Computed values

Task: estimate the PW91 result for CoAl (cobalt aluminide) (P213, cubic).
Answer: density of states within about 0.2 eV of the Fermi energy 0.740 states/eV per atom

Q: What does GGA-PBEsol give for TiVO4 (Cmmm) (-0.8% biaxial strain in the (100) plane)?
A: The density of states within about 0.2 eV of the Fermi energy is 0.448 states/eV per atom, the spin polarization near E_F is 96.09 %, the highest spin moment of any atom is 0.727 μ_B, the elastic strain energy is 2.536 meV/atom and the mean in-plane stress σ_∥ (positive = tensile) is -5.030 GPa.